Simulation summary

the reaction Al(CH3)3Cl* + Cu* → Al(CH3)2Cl* + Cu(CH3)* on Al/Cu-terminated θ-CuAl2(101) by optB88-vdW//rev-vdW-DF2 (remark: this method puts whole depositions too far uphill) => reaction energy with each species adsorbed separately -0.39 eV
SiICH$_{3}$(ads) → CH$_{3}$(ads) + SiI(ads) on mixed-terminated (Si/Ti) Ti$_{5}$Si$_{3}$(0001) by optB88-vdW//rev-vdW-DF2 (remark: not checked against measurements; the program warned about an electronic state) => reaction energy with each species adsorbed separately -0.24 eV
4H-SiC, defect pair of vanadium substituting for silicon and phosphorus substituting for carbon, 4H polytype, charge +1, spin 1/2, on the quasi-cubic site of C and the quasi-cubic site of Si, about Cs symmetry, nucleus: Si with 4 C at 1.86 to 1.93 Å, 2.69 Å from the atom with the most spin, mean of 2 alike by DD-PBE0 on HSE06 geometries => site spin magnetisation (Voronoi-cell integration) 0.014 electrons
zinc-blende ZnTe, V_Zn, charge -2, no free-carrier scattering by HSE06 (partly with r2SCAN force constants) + T-matrix and Boltzmann transport (remark: the same calculation in r2SCAN missed its lab check on dopants that give free carriers; the defect's scattering is probably a little low; a lower structure may have been missed; this charge state may not be the stable one) => concentration of defects at which the phonon thermal conductivity at 300 K falls by 10% 7.3e+18 cm^-3, concentration of defects at which the phonon thermal conductivity at 300 K falls by 50% 9.9e+19 cm^-3
interstitial O near the interface of amorphous HfO2 on amorphous InGaZnO4, 1.6 Å into the amorphous InGaZnO4 from interface 1, bonded to 1 In + 1 O + 1 Zn at charge 0, bonded to 1 Hf + 1 In + 1 Zn at charge -2 by HSE06 (remark: one site in one model; shallow levels aren't counted; includes a wider rearrangement of the stack) => stable charge state at the a-InGaZnO$_{4}$ VBM 0.00 e, charge state of lowest formation energy at the conduction band minimum of amorphous InGaZnO$_{4}$ -2 e
SiH$_{2}$I$_{2}$* dissociation to SiH$_{2}$I* + I* on the Co/Si termination of CoSi(100), I-precovered at 5.1 nm⁻², 1.17 nm² cell by r2SCAN+rVV10//rev-vdW-DF2 (remark: the same calculation in rev-vdW-DF2 missed its lab check on clean surfaces' barriers; it may split as it lands; the layer rearranges into a higher form than its reference, and a lower one may exist; the search may have missed a lower arrangement of the layer; only an estimate, as no saddle converged; the slab's lower magnetic state isn't used) => E$_{a}$ from the adsorbed reactant 1.28 eV
anatase (TiO$_{2}$), hydrogen–magnesium defect pair ($\mathrm{H_{i}}$–$\mathrm{Mg_{Ti}}$), charge 0, spin 1/2, about Cs symmetry, nucleus: O with 3 Ti at 1.91 to 2.00 Å, 2.7 Å from the atom with the most spin, mean of 2 alike by DD-PBE0 on HSE06 geometries (remark: this charge is never the stable one) => ¹⁷O A$_{iso}$ -8.86 MHz, anisotropic ¹⁷O hyperfine coupling constant b (A∥ = a + 2b) -7.31 MHz, C$_{Q}$(¹⁷O) -1.11 MHz, site spin magnetisation (Voronoi-cell integration) 0.042 electrons
short-circuited Ir(111)/Hf$_{0.5}$Zr$_{0.5}$O$_{2}$(111)/Ir(111) capacitor with the film in the ferroelectric Pca2_1 phase, 6 cation planes thick, ordered alloy, fcc Ir strained to fit the film, abrupt single-domain model, polarization counted from cubic fluorite, with 1 O removed for each outermost cation at its top interface, polarized toward the top interface by PBEsol on r2SCAN+rVV10 geometries (remark: not checked against measurements) => normal component of the electric field within the film (negative if directed against the polarisation) -3.8 MV/cm
clean hexagonal La$_{2}$O$_{3}$(0001) after uptake of 5.8 HCl/nm², reaction HCl(g) → HCl(surface, split or whole), 1.20 nm² cell by rev-vdW-DF2//r2SCAN+rVV10 (remark: not checked against measurements; a rebuilt layer, which a real surface needn't reach) => mean reaction energy between zero coverage and this coverage -1.99 eV, mean differential reaction energy over the coverage step from 3.3 per nm² to this coverage -1.91 eV
gas-phase protolysis MoO2(acac)2 + HCl → MoO2(acac)Cl + Hacac, Hacac: acetylacetone (enol), acac: acetylacetonate by ωB97X-D3(BJ) => Δ$_{r}$S(298 K, 1 bar) 54.7 J/(mol K), change in zero-point energy on reaction 11.2 kJ mol⁻¹
MgO (Fm-3m, cubic), vacancy–calcium defect pair ($\mathrm{V_{Mg}}$–$\mathrm{Ca_{Mg}}$), in the lowest form on its migration path by r²SCAN (remark: not checked against measurements) => lowest principal elastic dipole moment at charge -2 and E$_{F}$ = E$_{v}$ (positive sign: defect expands the lattice) 12.3 eV, middle eigenvalue of the elastic dipole tensor, charge state -2, E$_{F}$ at the valence band maximum (positive for lattice expansion) 14.1 eV, largest eigenvalue of the defect force-dipole tensor at charge -2, with the Fermi level at the valence band edge (positive when the defect expands the lattice) 16.3 eV
clean Mo(110), band of the antisymmetric Si-C stretch of CH3 bonded to Mo and Si (one mode per cell) at the reacting site after the step SiHMe3 → SiMe3* + H*, 1.1 nm² cell by PBEsol (remark: such values missed their lab check in r2SCAN+rVV10; the product may have lower forms) => harmonic normal-mode frequency 634 cm⁻¹
OsAl (Pm-3m, cubic), freestanding nanowire (growth direction [100], diameter 0.59 nm), 6 atoms per repeat, as Al3Os3, 300 K, current along the wire by r²SCAN (remark: not checked against measurements; magnetic here, unlike the bulk, perhaps spuriously; its moments gain little, and may vanish with more k-points) => ballistic conductance at -0.2 eV relative to the Fermi level 4.77 G₀, ballistic conductance at -0.1 eV relative to the Fermi level 3.50 G₀, ballistic conductance at +0.1 eV relative to the Fermi level 3.92 G₀, ballistic conductance at +0.2 eV relative to the Fermi level 3.54 G₀
gaseous SbH2, name: antimony dihydride by binary-encounter-Bethe (BEB) theory on Hartree-Fock orbitals with an ωB97M-V threshold (remark: this method missed its lab check) => maximum total electron ionization cross section σ$_{max}$ 5.99 Å²
interstitial H near the interface of Si4O5N2 on Si(001), 1.3 Å into the Si from interface 1, bonded to 1 N at charge +1, bonded to 1 Si at charge -1 by HSE06 (remark: one site in one model; its rebonding leaves an atom further out short of a bond; this method missed its lab check) => isotropic Si-29 hyperfine coupling constant of the atom with the largest spin density, charge state 0 -347.4 MHz
NbAl$_{3}$ (I4/mmm, tetragonal), Mg dissolved, rich limits set by the pure elements or spontaneous vacancies, ignoring other compounds by PBEsol on r2SCAN geometries (remark: the same calculation in r2SCAN missed its lab check) => activation energy for Al-vacancy-mediated diffusion at equilibrium under Nb-rich conditions, referenced to the most stable site 2.74 eV, equilibrium E$_{a}$ for Al-vacancy-assisted diffusion from the ground-state site, Al-rich 3.31 eV